When monoclinic GaInN$_4$ScY (No. 6) is calculated with AK13, the one-third of the trace of the high-frequency dielectric tensor is 5.866 and the zero-frequency electronic refractive index (directional average) is 2.422.

When Sn5Se4Te (I4/mmm) is calculated with PBEsol, the power reflection coefficient at 589 nm is 67.92 %, the index of refraction n for 589 nm light is 4.301, the k (589 nm) is 5.052, the index of refraction n for 193 nm light is 1.297 and the k (193 nm) is 1.757.

When monoclinic La$_4$P$_2$SbTe (No. 10) is calculated with r2SCAN, the enthalpy of formation is -1.80 eV/atom.

We ran r2SCAN on tetragonal Be$_4$MgTe$_5$ (No. 119) (in the unit cell of Be$_4$CdTe$_5$) and found that its onset of the high-absorption region (α ≥ 10/μm) is 3.877 eV, its power reflection coefficient at 589 nm is 21.88 %, its index of refraction n for 589 nm light is 2.757, its k (589 nm) is 0.000, its index of refraction n for 193 nm light is 1.700 and its k (193 nm) is 2.982.

When monoclinic Cu$_2$GeS$_2$Se (No. 9) is calculated with SOGGA (remark: doubtful: the gap is so narrow that the bands may be crossed or inverted), the theoretical electronic band gap is 0.03 eV.

When tetragonal AlTa$_2$V$_3$ (No. 123) is calculated with PBEsol, the enthalpy of formation is -0.07 eV/atom.

We ran mBEEF on rhombohedral AuBr$_2$Li (No. 166) and found that its enthalpy of formation is -0.98 eV/atom.

We ran PBEsol on triclinic BaHSb (No. 1) (+3% biaxial (010) strain at constant perpendicular cell length) (remark: doubtful) and found that its hole conductivity effective mass (directional harmonic mean) is 0.579 m_0 and its ΔE vs. the undeformed cell is 8.548 meV per atom.

We ran PBEsol on tetragonal LaPb$_2$Ru$_2$Sr (No. 99) and found that its bulk modulus K is 57 GPa.

When IrPtNi4Si6 (Pmm2) is calculated with PBEsol, the enthalpy of formation is -0.57 eV/atom.

When monoclinic CoNi$_3$Si$_4$Ti$_4$ (No. 6) is calculated with PBEsol, the enthalpy of formation is -0.90 eV/atom.

We ran SevenNet-0 (machine-learned potential) on PbZn2O3 (Immm) and found that its cell volume per atom is 13.2 Å3/atom.

We ran r2SCAN on orthorhombic Al$_2$Fe$_3$ (No. 43) ((010) in-plane biaxial strain of -0.8%) and found that its near-E$_F$ spin polarization is -47.35 % and its maximum spin magnetic moment on a single atom is 2.474 Bohr magnetons.

When triclinic ordered MgHf$_{0.5}$Ti$_{0.5}$N$_2$ (No. 2) (P$\bar{1}$ atomic arrangement) is calculated with PBEsol (remark: doubtful: the cells may differ in a second way, such as a distortion that only some of them made, so their differences needn't come from the stated change), the hole conductivity effective mass (directional harmonic mean) is 0.428 m_0 and the energy relative to the P2/m ordering is -3.697 meV per atom.

When rhombohedral barium hexafluoroiridate(IV) (No. 166) is calculated with SOGGA (remark: doubtful: it includes the strain energy of another functional's geometry), the enthalpy of formation is -2.40 eV/atom.

We ran r2SCAN on rhombohedral Co$_2$LiSc$_4$ (No. 166) (remark: doubtful: it relaxed to a cell whose proportions differ from the given one's by over 8%) and found that its bulk modulus K is 79 GPa.